First-principles data

When In<sub>6</sub>As<sub>5</sub>Sb (P3m1, no. 156) (-4.5% biaxial strain in the (11-20) plane) is calculated with LDA, the cell volume per atom is 27.2 A^3/atom.

We ran PBE+U on NaV<sub>2</sub>O<sub>5</sub> (Pmn2<sub>1</sub>, no. 31) and found that its net magnetization is 0.12 Bohr magnetons per atom.

We ran GGA-PBE on BeFeNi<sub>2</sub> (P4/mmm, no. 123) (+2.25% biaxial strain in the (001) plane, other dimensions held) and found that its mean density of states in a window of roughly ±0.2 eV centred on E<sub>F</sub> is 0.559 states/eV per atom, its spin polarisation near the Fermi level is -24.89 %, its highest spin moment of any atom is 2.724 Bohr magnetons, its E<sub>strain</sub> is 11.10 meV per atom and its avg. in-plane stress (+ = tension) is 7.650 GPa.

When WMoO<sub>6</sub> (Pmn2<sub>1</sub>, no. 31) (+2% biaxial strain in the (010) plane, other dimensions held) is calculated with rev-vdW-DF2, the conduction-band effective mass is 1.00 m0.